First-principles data

scheelite SrWO4 in I41/a, (101) surface, ending in Sr over O, from the bulk band edges / r2SCAN meta-GGA / electron affinity χ: 1.09 eV
Sb4Se3S3 in Pmc21, (011) surface, ending in S over S, from the bulk band edges / HSE06 hybrid DFT / electron affinity χ: 4.74 eV
copper indium gallium selenide Cu3In2GaSe6 in C2, (001) facet, CuSe termination above Ga, from the bulk band edges / HSE06 hybrid DFT / electron affinity χ: 4.66 eV
lanthanum molybdenum oxide La3MoO7 in P212121, (010) facet, 2 O (out of 3 O) termination above a half layer of La2Mo2, O (out of 3 O), O, La4O6, O, 3 O and La2Mo2, from the bulk band edges / r²SCAN+U / electron affinity χ: 2.66 eV
BaCdSbF(100) surface in P4/nmm, BaCdSbF termination above BaCdSbF, from the bulk band edges / HSE06 hybrid DFT / electron affinity χ: 2.68 eV
NaY3SiS7(11-20) surface in P63, a half layer of Na2Si2S2 termination above 2 S, from the bulk band edges / r2SCAN meta-GGA / electron affinity χ: 3.33 eV
BaSeO3(001) surface in P21/m, O termination above Se, from the bulk band edges / HSE06 hybrid DFT / electron affinity χ: 0.96 eV
magnesium chromium oxide MgCr2O4 in Fd-3m, (100) facet, a half layer of Cr termination above 2 O, from the bulk band edges / r²SCAN+U / electron affinity χ: 3.56 eV